Simulation summary

Within r2SCAN, rhombohedral CaAl$_{2}$TiO$_{6}$ [R3, No. 146] is found to have a lowest Γ-point phonon frequency excluding acoustic modes (imaginary reported as negative) of 171.7 cm^-1, a one-third of the trace of the high-frequency dielectric tensor of 4.055, an orientationally averaged refractive index in the long-wavelength limit of 2.014 and a double refraction (n$_{e}$ − n$_{o}$) of -0.091.
tetragonal BaWSe$_{4}$ [I4$_{1}$/amd, No. 141] was studied in PBEsol (remark: doubtful), where its static dielectric constant κ equals 11.